First-principles data

Q: What does PBEsol ΔSCF on r²SCAN+rVV10 geometries give for a surface Mg atom (bonded to 4 O, and to F and C of the adsorbate; 0.1 Å above the adsorbate-free surface's top heavy atom) beside reacted CF2 (split into CO (with O from the slab, on Mg) and 2 × F (on Mg)) on clean MgO(100) surface (surface concentration Γ = 0.71 nm⁻²) (remark: its lab check passed, but had no case like this; other products may be lower)?
A: The XPS chemical shift of Mg 2p3/2 from the substrate component is 0.95 eV.